Simulation summary

perovskite modification of BaZrO3, (111) layer biaxially strained by 0%, P-1 space group, pseudocubic axes a, b, c sorted from shortest to longest; GGA-PBEsol (remark: the same calculation in r2SCAN+rVV10 missed its lab check; its symmetry isn't settled; r2SCAN+rVV10 missed a lab check of how strain shifts anatase's soft mode); soft-mode fraction of the ionic dielectric constant along a: 0.57; soft-mode fraction of the ionic dielectric constant along b: 0.54
anatase-based superlattice with TiO2 and SiO2 layers parallel to the (001) plane, 1/1 cation monolayers per period, unstressed, I-4m2 phase, axes as in the undistorted anatase cell, a ≤ b; r2SCAN+rVV10 (remark: this method missed its lab check); soft-mode fraction of the ionic dielectric constant along a: 0.55; soft-mode fraction of the ionic dielectric constant along b: 0.55